Calculated properties

formula & space group & system & theory & result \\
\hline
CaBr$_3$ & #2 & using the SrBr$_3$ cell parameters & r2SCAN & average distance from each atom to its closest neighbor 2.814 angstrom; avg. NN distance at the Ca site (7 neighbors) 3.099 angstrom \\
InCdVBr6 & P312 & on the lattice of InMnVBr6 & r2SCAN & average distance from each atom to its closest neighbor 2.659 angstrom; avg. NN distance at the Cd site (6 neighbors) 2.746 angstrom \\
FePt3B2 & Fmm2 & on the lattice of FeNi3B2 & r2SCAN & average distance from each atom to its closest neighbor 2.112 angstrom; avg. NN distance at the Pt site (15 neighbors) 2.465 angstrom \\
Y$_3$H$_3$I$_2$ClBr$_3$ & #8 & using the Ac$_3$H$_3$I$_2$ClBr$_3$ cell parameters & r²SCAN+D3(BJ) & average distance from each atom to its closest neighbor 2.635 angstrom; avg. NN distance at the Y site (3 neighbors) 2.398 angstrom \\
Na$_2$AgBr$_3$ & #71 & using the Na$_2$AgCl$_3$ cell parameters & r2SCAN & average distance from each atom to its closest neighbor 2.787 angstrom; avg. NN distance at the Br site (6 neighbors) 2.793 angstrom \\
Al2O3 & R3m & +3% biaxial strain in the (0001) plane, other dimensions held & r2SCAN & average distance from each atom to its closest neighbor 1.895 angstrom; min. Al–1NN distance 1.786 angstrom; distance from Al to its farthest first-shell neighbor 2.030 angstrom \\
InAl$_2$N$_3$ & #44 & (010) in-plane biaxial strain of +1%, no out-of-plane cell relaxation & r2SCAN & average distance from each atom to its closest neighbor 1.936 angstrom; min. In–1NN distance 2.149 angstrom; distance from In to its farthest first-shell neighbor 2.184 angstrom \\
Ba$_2$HfO$_4$ & #139 & using the Ba$_2$GeO$_4$ cell parameters & r2SCAN & average distance from each atom to its closest neighbor 2.163 angstrom; avg. NN distance at the Hf site (6 neighbors) 2.024 angstrom \\
Ir$_2$Cd$_3$ & #164 & using the Ir$_2$In$_3$ cell parameters & r2SCAN & average distance from each atom to its closest neighbor 2.706 angstrom; avg. 1NN shell distance (Cd site) 2.948 angstrom \\
CuAgIn$_4$ & #123 & using the AuAgIn$_4$ cell parameters & r2SCAN & average distance from each atom to its closest neighbor 2.822 angstrom; avg. NN distance at the Cu site (8 neighbors) 2.806 angstrom \\
Ca4Ir2Pt2C3N & Fmmm & on the lattice of Sr4Ir2Pt2C3N & r2SCAN & average distance from each atom to its closest neighbor 2.174 angstrom; avg. NN distance at the Ca site (4 neighbors) 2.770 angstrom \\
Zr$_2$TaRh & #123 & using the Ti$_2$TaRh cell parameters & r2SCAN & average distance from each atom to its closest neighbor 2.729 angstrom; avg. NN distance at the Zr site (14 neighbors) 2.935 angstrom \\
ScNaSe2 & R3m & on the lattice of ScAgSe2 & r2SCAN & average distance from each atom to its closest neighbor 2.647 angstrom; avg. NN distance at the Na site (4 neighbors) 2.744 angstrom \\
AgSn$_2$ & #225 & using the CuSn$_2$ cell parameters & r2SCAN & average distance from each atom to its closest neighbor 2.783 angstrom; avg. NN distance at the Ag site (8 neighbors) 2.783 angstrom \\
LaLu$_3$O$_6$ & #146 & using the LaY$_3$O$_6$ cell parameters & r2SCAN & average distance from each atom to its closest neighbor 2.246 angstrom; avg. NN distance at the Lu site (6 neighbors) 2.280 angstrom \\
LaIr$_2$B$_2$N & #139 & +1.6% [001] uniaxial strain, lateral dimensions fixed & r2SCAN & average distance from each atom to its closest neighbor 1.948 angstrom; min. N–1NN distance 1.494 angstrom; distance from N to its farthest first-shell neighbor 1.494 angstrom \\